DFT results

According to r2SCAN with semicore states, a Ga atom (bonded to 4 O at 1.80 to 1.89 Å) in a-Ga-Zn-O (cation ratio Ga:Zn = 2:1) (quenched sample no. 4, free of defects) (remark: such values missed their lab check; a learned potential made the glass; the sign means little, as η is near 1) has a quadrupole coupling C_Q of ⁷¹Ga of -14.6 MHz.